First-principles data

Compound; Symmetry; Case; Functional; Distance between the Ni-Ni neighbours that the load stretches most (at 0% biaxial strain) [Å]; Distance between the Ni-Ni neighbours that the load stretches most (at 0.8% biaxial strain) [Å]; Distance between the Ni-Ni neighbours that the load stretches most (at 2% biaxial strain) [Å]; Distance between the Ni-Ni neighbours that the load stretches most (at 2.5% biaxial strain) [Å]; Distance between the Ni-Ni neighbours that the load stretches most (at 2.8% biaxial strain) [Å]; Distance between the Ni-Ni neighbours that the load stretches most (at 3% biaxial strain) [Å]
NiSi; Pnma; MnP-type structure, axes b < a < c, in biaxial tension in (010), equal strains in the plane, free along its normal; r²SCAN; 2.644; 2.664; 2.694; 2.707; 2.713; 2.720